RPBE//rev-vdW-DF2 gives the elementary step SiH4(ad) → SiH3(ad) + H(ad) on acac-modified Mo(110) (ligand density 2.3 nm⁻²) (1.75 nm² cell, acac: acetylacetonate) (remark: an adsorbed state may be short-lived; it may split as it lands; the layer has a lower arrangement that the search missed; no saddle, as the path falls straight to the products) an energy of the proposed path's top above the adsorbed reactant of 0.03 eV.